When the H-F pair (H_i–F_O) in cubic MgO (Fm-3m) (charge 0, C3v symmetry, local vibrational mode: the highest of 2, 2-fold degenerate) is calculated with HSE06 at r²SCAN's lattice, the mode frequency (harmonic) is 1621 cm-1.
When the etch step Br2(g) → Br (on a further Ge and a further Ge) + Br (on the site's own Ge), with the surface's Ge-Ge parted, and Ge-F formed (the first reaction of Br2 near the Ge-Ge back bond of (*Ge)2GeF2; once the site has reacted with 1 F2) on Ge(100)-(2×1), with one F on each dimer atom (1.28 nm² cell) is calculated with r²SCAN+rVV10 (remark: its k-points omit Γ, so the gap may be too wide), the calculated electronic band gap of the thin slab prior to the step, with surface states included is 1.36 eV, the calculated E_gap (thin slab, incl. surface states, TS) is 0.84 eV and the calculated band gap of the thin slab with adsorbed products, including surface states is 1.28 eV.
When S on O's site next to a vacancy of O in wurtzite ZnO (P63mc) (charge +1, spin 1/2, about Cs symmetry, nucleus: O with 4 Zn at 1.93 to 2.00 Å, 3.71 Å from the atom with the most spin, mean of 2 alike) is calculated with r²SCAN on HSE06 geometries (remark: this charge is never the stable one; in a test radical the isotropic part was over 25% off the all-electron value), the isotropic ¹⁷O HFCC is -12.0 MHz and the ¹⁷O anisotropic hfi parameter (A∥ − a)/2 is -3.64 MHz.
We ran HISS + one-dimensional multiphonon theory with HSE06 coupling on C on O's site next to a vacancy of O in β-Ga2O3 (C2/m) (on the O site with 3 Ga neighbours at a mean 1.91 Å and the O site with 4 Ga neighbours at a mean 2.01 Å, net spin 1 μB at charge +1 and 0 μB at charge 0, in a metastable form at charge 0) (remark: one charge is never the lowest (negative U); other routes probably dominate; such values missed their lab check badly, and real capture can be far faster) and found that its electron capture cross section by direct multiphonon emission at 300 K for the defect in charge state +1 is 1.2e-15 cm².
When polar orthorhombic (Pca21) Hf0.5Zr0.5O2 with Be on 3.12% of the cation sites and compensating vacancies on 1.56% of the O sites ((111) film at +2% biaxial strain, one quasi-random Zr16Hf15BeO63 cell, uniform polarization reversal with the polar and spacer layers swapping roles) is calculated with r²SCAN+rVV10 (remark: this method missed its lab check; another path to the same state is lower; real films switch at far lower fields), the theoretical intrinsic coercivity from the steepest slope of the polarization-reversal path, forward is 26.3 MV/cm and the Ec (intrinsic, max. path slope, backward) is 13.0 MV/cm.
When Na on Ca's site next to O on F's site in CaF2 (Fm-3m) (charge +2, Cs symmetry) is calculated with r²SCAN (remark: the structure may be metastable in r2SCAN; the structure changed as it relaxed), the length of the shortest O–F bond at the defect center in a supercell of 72 lattice sites with single-k-point sampling is 1.413 Å, the Na–F separation averaged over 4 neighbours of the defect's sodium atom (72-site supercell, single-k-point sampling) is 2.137 Å and the net μ_spin is 0 Bohr magnetons.
We ran binary-encounter-Bethe (BEB) theory on G0W0 levels//ωB97X-D3(BJ) on gaseous Fe(O2CH) (name: (formato)iron) (remark: not checked against measurements; a ground state's spin is unsure) and found that its kiz (Maxwellian, Te = 2 eV) is 4.4e-16 m³/s, its kiz (Maxwellian, Te = 3 eV) is 2.5e-15 m³/s, its kiz (Maxwellian, Te = 5 eV) is 1.3e-14 m³/s and its kiz (Maxwellian, Te = 10 eV) is 6e-14 m³/s.
When a wurtzite ZnO(0001) thin film sandwiched between CoAl(110) electrodes under short-circuit conditions (8 cation planes thick, CsCl-type CoAl strained to fit the film, single domain, planes counted from the interface that the polarization points away from) is calculated with r²SCAN+rVV10 (remark: not checked against measurements; an interface reacted), the layer-projected DOS at the Fermi energy, cation layer 7 is 0.010 per eV per cation and the layer-projected DOS at the Fermi energy, cation layer 8 is 0.047 per eV per cation.
When a free-standing [100] nanowire (d = 1.49 nm) of tetragonal Al3Hf (I4/mmm) (D022 structure, 40 atoms per repeat, as Al30Hf10) is calculated with RPBE on rescaled r²SCAN geometries (remark: partly reconstructed from the ideal cut; functionals differ widely on its moments), the maximum magnetic moment per atomic site is 0.17 Bohr magnetons, the minimum atomic magnetic moment m_min (negative when opposite to the largest moment) is -0.01 Bohr magnetons and the Σμ_i over all atoms in the 40-atom cell is 0.33 Bohr magnetons.
When the aqueous cleavage of the Si-O bond of SiF3-OSiH3 (a cluster model of SiO2) by F⁻ (1 further explicit water, etchant at 1 mol/L, associative path) is calculated with PBE0-D3(BJ)/SMD//B3LYP-D4 (remark: this method missed its lab check; no saddle was found, so a constrained structure stands in for it; with so few waters the separated reactants lie too high, so the etchant seems too reactive), the activation free energy ΔG‡ from the isolated reactants to TS1 at 25 °C (H transfer with formation of the Si-O bond) is 29.5 kJ/mol.
We ran r²SCAN on Te-site Ca (CaTe) in alpha-TeO2 (P41212) and found that its shortest Ca–O bond length, q = 0 is 2.27 Å, its Δr(Ca) from the lattice site, q = 0 is 0.46 Å, its shortest Ca–O bond length, q = -2 is 2.26 Å and its Δr(Ca) from the lattice site, q = -2 is 0.37 Å.
When an O atom (in C5H7O2; bonded to C; accepting 3 H bonds from O) of reacted acetylacetone (enol) (split into C5H7O2 (on Hf) and H (on O)) on hydroxylated m-HfO2(-111) surface with terminal OH, bridging OH and H2O coverages of 2.3, 2.3 and 2.3 nm⁻² (coverage 0.76 per nm²) is calculated with r²SCAN+rVV10 (remark: other products may be lower), the d(O–C) is 1.26 Å, the minimum H-to-acceptor distance in H-bonds accepted from oxygen donors is 1.63 Å and the vertical distance above the highest heavy atom of the adsorbate-free surface is 1.2 Å.
We ran harmonic transition-state theory on r²SCAN+rVV10//rev-vdW-DF2 on SiH4* + F* → SiH3* + HF* on NbSi2(10-12) (Si termination, precovered with 16.3 F per nm²) (1.53 nm² cell) (remark: the same calculation in rev-vdW-DF2 missed its lab check on clean surfaces' barriers; the surface itself rearranges; the layer rearranges into a higher form than its reference, and a lower one may exist; the layer has a lower arrangement that the search missed; may include a further rebuilding of the surface; only an estimate, as no saddle converged) and found that its log10 kb (s⁻¹ per site, unit coverages) at 300 °C is 1.2.
We ran PW6B95-D3(BJ)//ωB97X-D3(BJ) on the gas-phase protolysis WHCp2I + HI → WCp2I2 + H2 (remark: the same calculation in ωB97M-V missed its lab check on activation energies) and found that its singlet TS enthalpy relative to isolated reactants (T = 298 K) is 97.2 kJ/mol.
When a self-supporting film (orientation (001), thickness 0.73 nm) of orthorhombic HfSi2 (Cmcm) (4 atomic layers, 300 K, current along [1-10]) is calculated with PBEsol + non-self-consistent spin-orbit coupling on rescaled r²SCAN geometries (remark: not checked against measurements), the conductance per unit width in the ballistic limit (Fermi energy shifted by -0.2 eV) is 4.54 G₀/nm, the conductance per unit width in the ballistic limit (Fermi energy shifted by -0.1 eV) is 4.83 G₀/nm, the conductance per unit width in the ballistic limit (Fermi energy shifted by +0.1 eV) is 4.35 G₀/nm and the conductance per unit width in the ballistic limit (Fermi energy shifted by +0.2 eV) is 3.97 G₀/nm.
We ran rev-vdW-DF2 on r²SCAN+rVV10 geometries on the reaction Ge-Ge + NH3 → Ge-NH2 + H-Ge of one molecule with one Ge-Ge bond in non-crystalline GeSe (at one 2.5 Å bond picked for a low transition state, with the attacked Ge bonded to 4 Ge, and the leaving Ge to 3 Se and 1 Ge at angles of 92°, 93° and 148° to the bond) (remark: the same calculation in r2SCAN+rVV10 missed its lab check on reaction energies; a learned potential made the glass; other bonds change too) and found that its energy of reaction from the separated gas molecule and glass, negative when energetically favored is 0.56 eV.
When bond scission in adsorbed CH2CHCCH yielding CH2CHCC* + H* on the Si/Ti-terminated (131) plane of the C54 polymorph of TiSi2 (Miller indices for a < b < c) is calculated with harmonic transition-state theory on rev-vdW-DF2 (remark: this method missed its lab check on barriers), the base-10 logarithm of the forward reaction rate constant in s⁻¹ at 200 °C is 2.8, the base-10 logarithm of the forward reaction rate constant in s⁻¹ at 300 °C is 4.7, the base-10 logarithm of the forward reaction rate constant in s⁻¹ at 400 °C is 6.1, the log10 kb (s⁻¹ per site, unit coverages) at 300 °C is 6.6 and the log10 of the reaction probability per incident gas molecule at 300 °C is 0.0.
When the surface reaction (CH3)3CNH2* → CH3C(CH2)(CH3)NH2* + H* over Rh(111) at a Me-amd coverage of 2.5 per nm² (1.57 nm² cell, Me-amd: N,N'-dimethylacetamidinate) is calculated with RPBE//rev-vdW-DF2 (remark: the clean surface's cell may differ in width), the ETS(covered) − ETS(clean), both relative to the gas phase is 1.42 eV.
We ran r²SCAN+rVV10 on GaN(10-10) passivated by one NH2 on each outermost Ga and one H on each outermost N, with 1.0 HF per nm² adsorbed (0.99 nm² cell) and found that its average Bader charge, before surface modification, on surface N atoms that receive 1 added H is -1.31 e and its Q_Bader (mean, after modification) of surface N bonded to 1 added H is -1.16 e.
When the gas-phase protolysis TiCpCl2F + HF → TiCpClF2 + HCl is calculated with transition-state theory with Eckart tunneling on r²SCAN-D4//ωB97X-D3(BJ) (remark: the same calculation in ωB97M-V missed its lab check on rates), the log10 k_HPL at 100 °C (k in cm³/molecule/s) is -15.5, the log10 k_HPL at 200 °C (k in cm³/molecule/s) is -15.1, the log10 k_HPL at 300 °C (k in cm³/molecule/s) is -14.8 and the log10 k_HPL at 400 °C (k in cm³/molecule/s) is -14.6.
When the Y-Ca pair (YAl–CaAl) in wurtzite AlN (charge +1, spin 1, about Cs symmetry, nucleus: Ca with 5 N at 2.19 to 2.69 Å, part of the defect, 2.21 Å from the atom with the most spin) is calculated with DD-PBE0 on HSE06 geometries (remark: the sign means little, as η is near 1), the calcium-43 NQCC is -3.95 MHz.
When a Hf atom (in C6H18HfN3; bonded to 3 N, and to Ta of the surface) of the adsorbed product of the step Hf(NMe2)4 → Hf(NMe2)3* + NMe2* on adsorbate-free Ta(110) (coverage 0.81 per nm²) is calculated with PBEsol ΔSCF on r²SCAN+rVV10 geometries (remark: not checked against measurements; the product may have lower forms; less sure for a transition metal in a compound), the ΔBE Hf 4f7/2 + φ (ref. Hf bonded to 4 N in gaseous Hf(NMe2)4, φ of the adsorbate-free surface) is -0.31 eV.
We ran optB88-vdW//rev-vdW-DF2 on Ir(EtCp)(cod) adsorbed on Ir(211) precovered with 7.7 NH per nm² (1.82 nm² cell, cod: 1,5-cyclooctadiene) (remark: the same calculation in rev-vdW-DF2 missed its lab check on clean surfaces; an adsorbed state may be short-lived; an adsorbate's ring lies on the surface, and has nearly left its metal; it binds differently on the clean surface) and found that its coverage-induced change in adsorption energy from the clean surface (positive if weaker) is 2.82 eV.
When H_i near the SiO2/Si-strained Si0.5Ge0.5(001) interface (0.6 Å into the amorphous SiO2 from interface 1, bonded to 1 Si at charge +1, bonded to 1 Si at charge -1) is calculated with TASK (remark: one site in one model; includes a wider rearrangement of the stack; its rebonding leaves an atom further out short of a bond; the same calculation in HSE06 missed its lab check), the effective correlation energy U_eff at charge state 0 is 0.54 eV.
We ran optB88-vdW//rev-vdW-DF2 on the elementary step Al(CH3)2ClF* + RuF4* → Ru(CH3)F4* + Al(CH3)ClF* on Al/Ru-terminated RuAl(110) (remark: the same calculation in rev-vdW-DF2 missed its lab check; an adsorbate has partly split; only an estimate, as no saddle converged; further bonds break past the saddle) and found that its ETS − EIS, with the reactants adsorbed separately as the initial state is 1.09 eV.
When Al-site Rh (RhAl) in corundum (Al2O3) (charge +2, spin 1, about C1 symmetry, nucleus: O with 3 Al at 1.91 to 2.08 Å and 1 Rh at 1.94 Å, 1.94 Å from the atom with the most spin) is calculated with r²SCAN on HSE06 geometries (remark: in a test radical the isotropic part was over 25% off the all-electron value), the isotropic ¹⁷O HFCC is -4.68 MHz and the ¹⁷O anisotropic hfi parameter (A∥ − a)/2 is -4.22 MHz.
We ran r²SCAN+rVV10 on the etch step *TiF3 + HF(g) → *TiF3-F + H (on 1 O), where F is shared with Ti, Sr and Sr (HF splitting its H-F bond; once the site has reacted with 3 HF) on clean TiO2-terminated (001) surface of tetragonal SrTiO3 (1.21 nm² cell) (remark: other bonds change too; the product isn't quite the equation's) and found that its zero-point vibrational energy correction to the reaction energy, separated reactants to product is 0.11 eV.
When an N atom (in C7H13N2Zr; bonded to 2 C and Zr; accepting an H bond from N) of the adsorbed product of the step N-Zr(C5H5)(NMe2)2* + NH3 → N-Zr(C5H5)(NH2)(NMe2)* + HNMe2 (earlier: ZrCp(NMe2)3 binds at N-H and loses NMe2 as HNMe2) on NH2- and NH-covered beta-phase Si3N4(0001) (6.0 and 6.0 per nm², respectively) (coverage 0.67 per nm²) is calculated with PBEsol ΔSCF on r²SCAN+rVV10 geometries (remark: not checked against measurements; the product may have lower forms), the N 1s core-level binding-energy shift relative to N bonded to 2 C and Zr in gaseous ZrCp(NMe2)3, averaged over 3 such atoms is -1.06 eV.
When the gas-phase ligand exchange MoO2(acac)2 + SiH2Cl2 → MoO2(acac)Cl + SiH2ClOC(CH3)(CHC(CH3)(O)) (acac: acetylacetonate) is calculated with ωB97X-D3(BJ), the distance between the Mo and O atoms of the reacting bond in the first reactant is 2.00 Å, the Mayer bond index for the Mo-O bond that reacts in the first reactant is 0.95, the Hirshfeld charge of Mo in the first reactant is 0.93 e, the second reactant's reacting Si–Cl bond length is 2.04 Å, the Mayer bond order (MBO) of the reactive Si–Cl bond in the second reactant is 1.18 and the q_Hirshfeld(Si) in reactant 2 is 0.35 e.
We ran RPBE//r²SCAN+rVV10 on the reaction 1/2 O2(g) → O(surface) on GaAs(110) slab, initially bare, with O surface coverage of 4.4 atoms per square nanometre (1.35 nm² cell) (remark: r2SCAN+rVV10 missed its lab check on metals; a rebuilt layer, which a real surface needn't reach) and found that its mean ΔE_rxn from zero up to this coverage is -2.15 eV and its mean ΔE_rxn from 2.2 nm⁻² up to this coverage is -2.11 eV.
We ran r²SCAN on Ni diffusion in bulk hcp Ru (remark: this method missed its lab check) and found that its migration barrier of the Ni_Ru–V_Ru complex is 2.08 eV.
When the gas-phase dissociation YCl2(NHtBu)⁻ → YCl(NHtBu) + Cl⁻ is calculated with ωB97M-V//ωB97X-D3(BJ) (remark: not checked against measurements), the fragmentation energy at 0 K is 2.79 eV.